Calculated properties

PBEsol gives ZrCrCN (P3m1, trigonal) a cell length a of 3.019 Å, a length of lattice vector c of 5.396 Å, a ρ_calc of 6.600 g/cc, a mean nearest-neighbour distance of 2.136 Å and a shortest interatomic distance of 2.067 Å.
PBE+D3(BJ) predicts that RhAsI (P3m1, trigonal) has a cell length a of 3.778 Å.